Q: What does r²SCAN give for TiTaN2 [P3m1] (under biaxial strain of +2.4% in the (0001) plane)?
A: The density of states within about 0.2 eV of the Fermi level is 0.630 states/eV per atom, the mean Fermi velocity is 3.089 10⁵ m/s, the energy relative to the unstrained cell is 11.76 meV/atom and the mean in-plane stress, positive in tension is 6.331 GPa.

Q: What does GGA-PBE give for ordered AlAs0.25Sb0.75 [Cmmm]?
A: The density of states within about 0.2 eV of the Fermi level is 0.459 states/eV per atom.

Q: What does GGA-PBEsol give for BiSb3SeTe5 [Imm2]?
A: The density of states within about 0.2 eV of the Fermi level is 0.594 states/eV per atom.

Task: estimate the vdW-DF-cx result for LiPt6Pd [P4/mmm] (under uniaxial strain of -3% in the [001] direction).
Answer: density of states within about 0.2 eV of the Fermi level 1.055 states/eV per atom

Q: What does SCAN give for AlB2-type TaB2 [P6/mmm] (at 2 GPa)?
A: The density of states within about 0.2 eV of the Fermi level is 0.319 states/eV per atom and the mean Fermi velocity is 9.276 10⁵ m/s.

Q: What does LDA give for Sc4YN5 [I4/mmm] (under uniaxial strain of +1% in the [001] direction)?
A: The density of states within about 0.2 eV of the Fermi level is 0.030 states/eV per atom.

Q: What does LDA (VWN) give for VTiSi2 [Cmmm]?
A: The density of states within about 0.2 eV of the Fermi level is 0.679 states/eV per atom and the mean Fermi velocity is 3.208 10⁵ m/s.

Q: What does LDA give for Ni3S2 [R32]?
A: The density of states within about 0.2 eV of the Fermi level is 0.361 states/eV per atom.

Task: estimate the r2SCAN+rVV10 result for Mo2PS2 [R-3m] (external pressure of 6 GPa).
Answer: density of states within about 0.2 eV of the Fermi level 0.611 states/eV per atom

Q: What does r²SCAN give for hexagonal close-packed Ru (remark: doubtful)?
A: The density of states within about 0.2 eV of the Fermi level is 0.762 states/eV per atom.

Q: What does PW91 give for Ba2TiPbO6 [P4/mmm] (at 2.5 GPa)?
A: The density of states within about 0.2 eV of the Fermi level is 0.031 states/eV per atom.

Task: estimate the LDA result for ordered In0.8Ga0.2Sb [R3m] (external pressure of 1.5 GPa) (remark: doubtful).
Answer: density of states within about 0.2 eV of the Fermi level 0.023 states/eV per atom

Q: What does revPBE give for CoGe [Pm-3m]?
A: The density of states within about 0.2 eV of the Fermi level is 0.563 states/eV per atom, the spin polarisation near the Fermi level is -27.34 % and the largest spin moment on one atom is 0.810 μB.

Task: estimate the GGA-PBE result for GdAuIn [P-62m] (remark: doubtful).
Answer: density of states within about 0.2 eV of the Fermi level 0.505 states/eV per atom and spin polarisation near the Fermi level -25.20 %

Q: What does PBE+D3 give for Sn2Al [I4/mmm] (under uniaxial strain of -4.5% in the [110] direction)?
A: The density of states within about 0.2 eV of the Fermi level is 0.505 states/eV per atom.

Task: estimate the GGA-PBE result for IrCu [P-6m2].
Answer: density of states within about 0.2 eV of the Fermi level 1.209 states/eV per atom, mean Fermi velocity 2.930 10⁵ m/s, shear modulus (Hill average) 86.83 GPa, Young's modulus (Hill average) 231.9 GPa, elastic constant C11 424.5 GPa and elastic constant C12 194.1 GPa